Computed values

formula & symmetry & case & functional & remark & result \\
\hline
(100)-oriented LaSeSn surface & I4/mmm & 8.4 Å thick layer & DFT (r2SCAN) & - & surface energy σ 0.83 J m-2 \\
Ni$_4$P$_2$Ta & P4$_2$/mnm & - & GAM & - & DOS within ~0.4 eV of E$_F$ 0.644 states/eV per atom \\
CdSbTl & - & (010)-cut slab, ~10 Å thick, outermost Tl replaced by Na & DFT (r2SCAN) & - & VBM depth below vacuum 4.20 eV \\
Br$_6$Tl$_2$Zr & R$\bar{3}$ & free-standing 2D crystal, 1-layer-thick film & rVV10 & - & enthalpy of formation -1.36 eV/atom \\
Ag$_2$F$_8$RhSr & P2/m & - & DFT-PBEsol & - & DOS within ~0.4 eV of E$_F$ 0.561 states/eV per atom; spin polarization near the Fermi level -18.71 %; largest local spin magnetic moment μ$_{spin}$ 0.263 μB \\
CdCs$_3$H$_5$ & I4/mcm & substitutional Ga on the Cd site, 1 of 4 replaced & hybrid DFT (HSE06) & - & computed largest E$_g$ near the Fermi energy 3.367 eV; computed highest occupied to lowest unoccupied eigenvalue gap 0.000 eV \\
V4Cr & R-3m & (10-11) surface, 13.8 Å film & DFT-PBEsol & - & surface energy σ 3.15 J m-2 \\
CaSn$_2$SrTe$_4$ & P2/m & neutral Sn monovacancy (site 1 of 2), 32 atoms per supercell & DFT-PBEsol & - & computed largest E$_g$ near the Fermi energy 1.217 eV; computed highest occupied to lowest unoccupied eigenvalue gap 0.000 eV \\
(11$\bar{2}$0)-oriented Bi$_2$Sb$_2$Te$_3$ surface & R$\bar{3}$m & 10.9 Å thick layer & PET-OMat-S+D3(BJ) (machine-learned potential) & - & surface energy σ 0.56 J m-2 \\
ZnWO4 & P2/c & Na substituting for W, 1 in 4 & hybrid DFT (HSE06) & - & computed largest E$_g$ near the Fermi energy 2.402 eV; computed highest occupied to lowest unoccupied eigenvalue gap 2.402 eV; total magnetic moment per cell 5 μB; largest local spin magnetic moment μ$_{spin}$ 0.865 μB \\
MoP$_2$ & Cmc2$_1$ & - & DFT-PBEsol & - & DOS within ~0.4 eV of E$_F$ 0.179 states/eV per atom \\
NiCu8 & I4/mmm & (001) surface, 3.6 Å film & hybrid DFT (HSE06) & - & DOS within ~0.2 eV of E$_F$ 0.368 states/eV per atom \\
SnGe2Si2C & Cm & - & PET-OMAD-S (machine-learned potential) & - & enthalpy of formation 0.32 eV/atom \\
(100)-oriented AgSSb surface & Pnma & 12.3 Å thick layer & HSE12s+SOC & - & VBM depth below vacuum 5.15 eV \\
Hf$_4$STe$_9$Zr & - & neutral Te monovacancy (site 4 of 9) in a sheet, 30-atom supercell, referenced to the pure elements & DFT-PBEsol & - & defect formation energy 2.54 eV \\
AlGaInSb$_3$ & P2 & substitutional Ti on the In site, 1 of 4 replaced & hybrid DFT (HSE06) & - & computed largest E$_g$ near the Fermi energy 1.095 eV; computed highest occupied to lowest unoccupied eigenvalue gap 1.095 eV; total magnetic moment per cell 1 μB; largest local spin magnetic moment μ$_{spin}$ 0.929 μB \\
(001)-oriented Se$_2$Ti surface & Fd$\bar{3}$m & 10.0 Å thick layer & optB88-vdW & - & VBM depth below vacuum 5.75 eV \\
H$_6$Na$_4$Ru & R$\bar{3}$c & substitutional Fe on the Ru site, 1 of 4 replaced & DFT (r2SCAN) & - & energy of substitution 1.33 eV \\
BiIn$_2$Sb & P$\bar{4}$m2 & substitutional Mg on the In site, 1 of 16 replaced & DFT (r2SCAN) & - & a 4.693 Å; lattice constant c 6.657 Å; doped-site bond distance d$_{avg}$, averaged over the 4 nearest neighbours 2.833 Å; relative variation of the volume per atom -0.553 % \\
Ca$_4$O$_6$Pd & R$\bar{3}$c & substitutional S on the O site, 1 of 24 replaced & HISS & - & computed largest E$_g$ near the Fermi energy 3.946 eV; computed highest occupied to lowest unoccupied eigenvalue gap 3.946 eV \\
La8AsSe4S3 & R-3m & neutral La vacancy (next to 1 As, 2 S and 3 Se), 32-atom cell & r2SCAN+D3(BJ) & - & DOS within ~0.4 eV of E$_F$ 0.460 states/eV per atom \\
(101)-oriented Rh$_5$Zn surface & P4/mmm & 5.2 Å thick layer & hybrid DFT (HSE06) & - & computed energy gap 0.00 eV \\
Ni$_4$Ti$_3$ & R$\bar{3}$ & substitutional Sc on the Ni site (14-fold site), 1 of 16 replaced & DFT-PBEsol & - & DOS within ~0.4 eV of E$_F$ 1.063 states/eV per atom \\
AuCu$_2$GaS$_4$ & I$\bar{4}$2m & neutral S self-interstitial, 32-atom supercell, referenced to the pure elements & hybrid DFT (HSE06) & doubtful: it includes the strain energy of another functional's geometry & defect formation energy 1.17 eV \\